Simulation summary

| crystal | symmetry | system | theory | remark | result |
|---|---|---|---|---|---|
| Sr4CoO5 | Cmcm | - | r²SCAN | - | largest atomic magnetic moment 0.86 μB; net magnetization 0.00 T; min(E_non-FM) − EFM -20.6 meV per magnetic atom |
| Br8 Cl3 Cu4 Rb4 | P4/mmm | - | r²SCAN+rVV10 | - | largest atomic magnetic moment 0.28 μB; net magnetization 0.01 T; absolute spin polarisation at the Fermi level 20 %; min(E_non-FM) − EFM 7 meV per magnetic atom |
| Cu1 Ga1 Se4 Si1 | I-4 | - | r²SCAN+rVV10 | - | magnetization M 0.00 Bohr magnetons per atom |
| NaLiCrO3 (sodium lithium chromium oxide) | Fddd | - | r²SCAN+U | - | magnetization M 0.00 Bohr magnetons per atom |
| LaLuS3 (lanthanum lutetium sulfide) | Pnma | - | r²SCAN+rVV10 | - | ρ 5.94 g/cc; decomposition energy ΔEd (compound minus competing phases) 29 meV per atom; atomization energy per atom 6.05 eV/atom |
| MgScS2 | R-3m | - | r²SCAN | - | B0 90 GPa |
| IrO2F2 | Cc | - | a study of an altermagnet's splitting in HSE06 (with r²SCAN's k-mesh correction) | from a coarse k-mesh | average altermagnetic splitting ⟨ΔE⟩ from HSE06 0.067 eV |
| HfNiSn half-Heusler | - | - | r²SCAN | - | B0 138 GPa |
| KY2CuS4 (potassium yttrium copper sulfide) | Cmcm | - | r²SCAN+rVV10 | - | reaction energy for loss of solid sulfur 1.33 eV per S atom; mass fraction released as S in the first step 3.9 % |
| ZrTaTe (zirconium tantalum telluride) | P4/nmm | no spin | r²SCAN+rVV10 | - | volume 23.2 Å^3/atom |
| As1 Bi1 Ca2 O6 | Cmc2_1 | - | a switching path (energies and Berry phases in r²SCAN) | - | intrinsic coercive field 64.4 MV/cm |
| KCo2Sb2 (potassium cobalt antimonide) | I4/mmm | - | GGA-PBEsol | - | ρ 5.95 g/cc; DOS at EF 0.50 per eV per atom |
| YbLuGa4 | Imm2 | - | r²SCAN | - | volume 19.5 Å^3/atom |
| TiIrGe (titanium iridium germanide) | Pnma | no spin | r²SCAN | - | modulus of rigidity (G) 82 GPa; Young's modulus 216 GPa |
| B2 Cr1 Ga1 O6 | R-3 | - | r²SCAN+U | - | largest atomic magnetic moment 2.48 μB; net magnetization 0.41 T; min(E_non-FM) − EFM 1 meV per magnetic atom |
| double perovskite Ba2CoReO6 | - | - | r²SCAN | - | ρ 7.79 g/cc; atomization energy per atom 5.68 eV/atom |